Simulation summary

intermetallic ZrV6Mn2 in C2/m by PET-OMat-S (machine-learned potential) => bulk modulus 174 GPa
RuCo5Cu2 in P-6m2, +1.12% shear strain between [11-20] and [0001] by DFT (PBEsol) => density of states within about 0.2 eV of the Fermi energy 0.948 states/eV per atom, spin polarisation near the Fermi level -39.58 %, maximum local spin moment 1.618 μ_B, elastic strain energy 0.321 meV/atom, σ_shear 0.831 GPa
Nb5TaC3N3 in P3m1 by PET-OMat-S (machine-learned potential) => softest optical mode frequency at q = 0 (negative if unstable) 71.52 cm⁻¹
vanadium(II) oxide in R-3m, C2/m before relaxation by hybrid DFT (HSE06) => theoretical energy gap 0.0 eV